DFT results

Q: What does r2SCAN+rVV10 shifted to the HSE06 gap give for Fr2OsO3 (P63/mmc)?
A: The refractive index perpendicular to the c axis at 589 nm is 1.87 and the nc(589 nm) is 1.82.

Q: What does r2SCAN shifted to the HSE06 gap give for PdZr2S4 (Cm)?
A: The refractive index at 589 nm at 14° to the c axis is 3.72, the refractive index nb at 589 nm is 3.77 and the n(589 nm) at 41° from the a axis is 4.02.

Task: estimate the r2SCAN shifted to the HSE06 gap result for La2CuScS5 (Cmc21).
Answer: RI at 589 nm (along a) 2.77, refractive index nb at 589 nm 3.04 and nc(589 nm) 2.85

Q: What does r2SCAN+rVV10 shifted to the HSE06 gap give for C22H14Cl2O (Pc)?
A: The n(589 nm) at 14° from the a axis is 1.82, the refractive index nb at 589 nm is 2.14 and the refractive index at 589 nm at 19° to the c axis is 2.14.

Task: estimate the r2SCAN+rVV10 shifted to the HSE06 gap result for Cs2SiTeS2 (C2/m).
Answer: refractive index nb at 589 nm 1.95, refractive index at 589 nm at 21° to the c axis 2.05 and n(589 nm) at 15° from the a axis 2.17

Task: estimate the r2SCAN shifted to the HSE06 gap result for CdPtF6 (R-3).
Answer: refractive index perpendicular to the c axis at 589 nm 1.70 and nc(589 nm) 1.72

Q: What does r2SCAN+rVV10 shifted to the HSE06 gap give for Rb2PaI5F (I4mm)?
A: The refractive index perpendicular to the c axis at 589 nm is 1.84 and the nc(589 nm) is 1.81.

Q: What does r2SCAN+rVV10 shifted to the HSE06 gap give for ZnAlSbTe (R3m)?
A: The refractive index perpendicular to the c axis at 589 nm is 3.29 and the nc(589 nm) is 3.36.